Simulation summary

Zr6RuSb2 (P-62m) by PBEsol with spin–orbit coupling -> a-axis resistivity at 300 K 170 uOhm cm, electrical resistivity along the c axis at 300 K 55 uOhm cm
Ga2SeS2 (Cc) by r2SCAN meta-GGA (remark: signs depend on the cell's orientation) -> piezoelectric constant e31 -0.09 C/m², piezoelectric constant e32 -0.20 C/m², piezoelectric constant e33 0.20 C/m², piezoelectric constant e35 -0.05 C/m²